Computed values

At the level of a mean-field microkinetic model on r2SCAN+rVV10//rev-vdW-DF2 (worse than guessing on published processes), three-reactant thermal ALD of copper on the Cu(111) facet, with a [CuCl]3 dose, then an O₂ dose, then a NH₃ dose (doses: 10 Pa for 2 s then 100 Pa for 10 s then 100 Pa for 10 s, with 5 s purges) (remark: this model missed its lab check; growth may be false or begin too cold, as the functionals may put it too far downhill; saturation is unsure, as dense layers rebuild the surface; no growth of Cu, with solid Cu3N (which is unstable to its elements at 300 °C, and so stands for an impure film) favoured) shows a net growth per cycle of copper at a deposition temperature of 100 °C of 0.00 atoms/nm², a net growth per cycle of copper at a deposition temperature of 200 °C of 0.00 atoms/nm² and a net growth per cycle of copper at a deposition temperature of 300 °C of 0.015 atoms/nm².